crystal & space group & case & theory & result \\
\hline
trigonal Hg6SSeTe4 & P3m1 & on the lattice of Cd6SSeTe4 & r2SCAN meta-GGA & mean nearest-neighbour distance 2.739 Å; average Hg-site bond length (4 nearest neighbors) 2.768 Å \\
trigonal SrCaAg2AsP & P-3m1 & +3% biaxial strain in the (0001) plane, other dimensions held & HSE06 hybrid DFT & mean nearest-neighbour distance 2.861 Å; distance from strontium to the closest atom in its first coordination shell 3.355 Å; maximum distance from Sr to its first-shell neighbors 3.443 Å \\
trigonal Fe7Ni2 & P-3m1 & +3.6% biaxial strain in the (0001) plane, other dimensions held & GGA-PBEsol & mean nearest-neighbour distance 2.419 Å; distance from nickel to the closest atom in its first coordination shell 2.420 Å; maximum distance from Ni to its first-shell neighbors 2.518 Å \\
RePd2Co & I4/mmm & on the lattice of MnPd2Co & GGA-PBEsol & mean nearest-neighbour distance 2.650 Å; average Re-site bond length (12 nearest neighbors) 2.662 Å \\
monoclinic TlInSe & C2/m & +1.5% biaxial strain in the (001) plane, other dimensions held & r2SCAN meta-GGA & mean nearest-neighbour distance 2.903 Å; distance from thallium to the closest atom in its first coordination shell 3.060 Å; maximum distance from Tl to its first-shell neighbors 3.543 Å \\
rhombohedral FeNi2Au & R-3m & +1.5% biaxial strain in the (0001) plane, other dimensions held & r2SCAN meta-GGA & mean nearest-neighbour distance 2.510 Å; distance from gold to the closest atom in its first coordination shell 2.752 Å; maximum distance from Au to its first-shell neighbors 2.761 Å \\
trigonal Cd3Hg2ZnSe6 & P3m1 & on the lattice of Cd3Hg2ZnS6 & GGA-PBEsol & mean nearest-neighbour distance 2.480 Å; average Se-site bond length (4 nearest neighbors) 2.502 Å \\
tetragonal CuPd5Cd2 & I4/mmm & on the lattice of AgPd5Cd2 & r2SCAN meta-GGA & mean nearest-neighbour distance 2.803 Å; average Cu-site bond length (12 nearest neighbors) 2.851 Å \\